DFT results

When a sheet of monoclinic ordered Hf<sub>0.5</sub>Zr<sub>0.5</sub>S<sub>2</sub> (C2/m) (thickness of 2 layers) is calculated with PBE+D3(BJ), the energy of cleavage is 0.42 J m-2.
When a sheet of Ga2SeS (R3m) (2 layers) is calculated with PBE+D3(BJ), the energy of cleavage is 0.30 J m-2.
When a sheet of 2H-tantalum(IV) sulfide (thickness of 5 layers) is calculated with PBE+D3(BJ), the energy of cleavage is 0.56 J m-2.
When a sheet of alpha-MgCl2 (R-3m) (4 layers) is calculated with PET-OMat-S+D3(BJ) (machine-learned potential), the energy of cleavage is 0.22 J m-2.
When a sheet of rhombohedral graphite (carbon) (R-3m) (thickness of 3 layers) is calculated with non-SCC DFTB+LJ (tight binding) (remark: doubtful: it includes the strain energy of another functional's geometry), the energy of cleavage is 0.61 J m-2.
When a sheet of PdSeO3 (P21/m) (2 layers) is calculated with rev-vdW-DF2, the energy of cleavage is 0.41 J m-2.
When a sheet of BiSbSeTe2 (R3m) (2 layers) is calculated with PBE+D3(BJ), the energy of cleavage is 0.45 J m-2.
We ran CHGNet 0.3.0+D3(BJ) (machine-learned potential) on a sheet of CdI2-type magnesium diiodide (thickness of 2 layers) and found that its energy of cleavage is 0.27 J m-2.
We ran r2SCAN+D3(BJ) on a sheet of 2H-tin(IV) sulfide (P-3m1) (1L) and found that its energy of cleavage is 0.28 J m-2.
We ran MACE-MPA-0+D3(BJ) (machine-learned potential) on a sheet of trigonal chromium(III) iodide (CrI<sub>3</sub>) (P3<sub>1</sub>12) (thickness of 2 layers) and found that its energy of cleavage is 0.28 J m-2.
When a sheet of rhombohedral BiSbTe<sub>3</sub> (R-3m) (thickness of 2 layers) is calculated with PET-OMat-S+D3(BJ) (machine-learned potential), the energy of cleavage is 0.42 J m-2.
When a sheet of Bi3SbTe6 (Cm) (2 layers) is calculated with PBE+D3(BJ), the energy of cleavage is 0.46 J m-2.